Calculated properties

We ran optB86b-vdW on monoclinic tin selenohypodiphosphate [C2/m, No. 12] and found that its density is 4.58 g/cc and its energy relative to competing phases is 51 meV atom⁻¹. Measurements on Sn2P2Se6 (P21/c) find a density of 5.056 g/cm³ (single crystal, calculated from X-ray cell).
When tetragonal MoO(PO4) [P4/n, No. 85] is calculated with r2SCAN+U+rVV10, the density is 4.32 g/cc and the energy relative to competing phases is -44 meV atom⁻¹. When MoO(PO4) (P4/n) is measured, the density is 4.19 g/cm³ (single crystal, X-ray density, X-ray diffraction).
We ran DFT (PBE) on CsSrCl3 [Pnma] and found that its density is 2.97 g/cc, its energy relative to competing phases is -18 meV atom⁻¹ and its E_coh is 3.68 eV atom⁻¹.
We ran DFT (PBE) on triclinic magnesium zirconium oxide Mg2Zr5O12 [P1, No. 1] (no spin) and found that its density is 5.10 g/cc and its E_coh is 6.99 eV atom⁻¹.
We ran r2SCAN meta-GGA on NbRuSb half-Heusler and found that its density is 8.96 g/cc, its energy relative to competing phases is -218 meV atom⁻¹ and its E_coh is 5.62 eV atom⁻¹.
When CABB double perovskite is calculated with r2SCAN meta-GGA, the density is 4.83 g/cc, the energy relative to competing phases is -12 meV atom⁻¹ and the E_coh is 2.76 eV atom⁻¹.
When BaSr2Br6 [I4/mmm] is calculated with r2SCAN+rVV10, the density is 4.22 g/cc, the energy relative to competing phases is 28 meV atom⁻¹ and the E_coh is 4.09 eV atom⁻¹.
We ran r2SCAN meta-GGA on rhombohedral barium cerium oxide Ba3Ce4O9 [R3, No. 146] and found that its density is 6.11 g/cc, its energy relative to competing phases is 45 meV atom⁻¹, its E_coh is 6.28 eV atom⁻¹ and its density of states at the Fermi energy is 0.39 per eV per atom.
When tetragonal barium vanadium oxide BaV6O12 [I4/m, No. 87] is calculated with r2SCAN+U, the density is 4.79 g/cc and the energy relative to competing phases is 5 meV atom⁻¹.
When monoclinic cesium tin selenide Cs2Sn4Se9 [C2, No. 5] is calculated with r2SCAN meta-GGA, the density is 4.65 g/cc, the energy relative to competing phases is 35 meV atom⁻¹ and the E_coh is 3.15 eV atom⁻¹.
We ran DFT (PBE) on elpasolite K2LiAlF6 and found that its density is 2.95 g/cc, its energy relative to competing phases is -19 meV atom⁻¹ and its E_coh is 4.57 eV atom⁻¹. Experiment gives K2LiAlF6 (high-temperature form, P3m1) a density of 2.996 g/cm³ (single crystal, directly measured density).
We ran r2SCAN meta-GGA on tetragonal Li2SrSiS4 [I-42m, No. 121] and found that its density is 2.61 g/cc. Experimentally, it has a density of 2.661 g/cm³ (tetragonal, X-ray density).
When C7H8S2 [P1] is calculated with r2SCAN+D4, the density is 1.28 g/cc.
We ran r2SCAN+rVV10 on tetragonal Li4TeO5 [I4/m, No. 87] and found that its density is 4.36 g/cc, its energy relative to competing phases is 22 meV atom⁻¹ and its E_coh is 4.26 eV atom⁻¹.
When hexagonal titanium tantalum carbide TiTaC2 [P6_3/mmc, No. 194] is calculated with r2SCAN meta-GGA, the density is 9.87 g/cc, the energy relative to competing phases is 27 meV atom⁻¹, the E_coh is 7.84 eV atom⁻¹ and the density of states at the Fermi energy is 0.22 per eV per atom.
When orthorhombic LiBaBi intermetallic [Pnma, No. 62] is calculated with r2SCAN+rVV10, the density is 6.10 g/cc, the energy relative to competing phases is -68 meV atom⁻¹ and the E_coh is 3.16 eV atom⁻¹.